Within r2SCAN+rVV10, cubic zirconium dioxide (space group Fm-3m) is found to have a TO phonon wavenumber at the Brillouin zone centre of 252 cm^-1. Experiment gives ZrO2 (Fm-3m) a zone-centre TO phonon of 354 cm⁻¹ (fluorite).
1T-zirconium(IV) sulfide was studied in PBE+D3 (remark: the highest polar mode's), where its TO phonon wavenumber at the Brillouin zone centre equals 323 cm^-1.
zinc-blende CuCl (space group F-43m) was studied in rVV10, where its TO phonon wavenumber at the Brillouin zone centre equals 137 cm^-1. Experimentally, CuCl (F-43m) has a zone-centre TO phonon of 172 cm⁻¹ (zincblende).
Within r2SCAN0, lithium metagermanate (Li2GeO3) (space group Cmc21) (remark: the highest polar mode's) is found to have a TO phonon wavenumber at the Brillouin zone centre of 846 cm^-1.
Within HSEsol, alpha-trimanganese tetraoxide (remark: the highest polar mode's) is found to have a TO phonon wavenumber at the Brillouin zone centre of 624 cm^-1.
Within PET-OMAD, harmonic, on a structure that the potential relaxed and DFT didn't, rock-salt silver(I) fluoride is found to have a TO phonon wavenumber at the Brillouin zone centre of 201 cm^-1. Experimentally, it has a zone-centre TO phonon of 5.1 THz (NaCl structure).
CsCl-type thallium(I) bromide was studied in PBE0, where its TO phonon wavenumber at the Brillouin zone centre equals 23.0 cm^-1. As measured, it has a zone-centre TO phonon of 43 cm⁻¹ (table mostly at 300 K).
cesium hexaiodostannate (Cs2SnI6) (space group Fm-3m) was studied in HSE06 (remark: the highest polar mode's), where its TO phonon wavenumber at the Brillouin zone centre equals 163 cm^-1.
Within r2SCAN+D4, ferroelectric strontium bismuth niobate (remark: the highest polar mode's) is found to have a TO phonon wavenumber at the Brillouin zone centre of 891 cm^-1.
Within r2SCAN-L, rock-salt MgS (space group Fm-3m) is found to have a TO phonon wavenumber at the Brillouin zone centre of 241 cm^-1. As measured, MgS (Fm-3m) has a zone-centre TO phonon of 237 cm⁻¹ (NaCl type).
Within B3LYP, rock-salt RbCl (space group Fm-3m) is found to have a TO phonon wavenumber at the Brillouin zone centre of 102 cm^-1. Measurements on it find a zone-centre TO phonon of 118 cm⁻¹ (single crystal, far-infrared absorption).
Within PBEsol+U, on the crystal relaxed again in that, with a U of 2.8 eV on Cr, alpha-chromium(III) oxide (remark: the highest polar mode's) is found to have a TO phonon wavenumber at the Brillouin zone centre of 609 cm^-1.
Within PBE, zinc-blende boron arsenide is found to have a TO phonon wavenumber at the Brillouin zone centre of 678 cm^-1. Measurements on BAs (F-43m) find a zone-centre TO phonon of 695 cm⁻¹ (zinc blende, Raman scattering).
Within HSE06+D3, rock-salt SrO (space group Fm-3m) is found to have a TO phonon wavenumber at the Brillouin zone centre of 230 cm^-1. Experimentally, it has a zone-centre TO phonon of 231 cm⁻¹.
Within HSE06, rock-salt europium(II) selenide (space group Fm-3m) is found to have a TO phonon wavenumber at the Brillouin zone centre of 119 cm^-1. Measurements on it find a zone-centre TO phonon of 127 cm⁻¹ (face centered cubic).
Within PBEsol, rutile magnesium fluoride (space group P42/mnm) (remark: the highest polar mode's) is found to have a TO phonon wavenumber at the Brillouin zone centre of 443 cm^-1.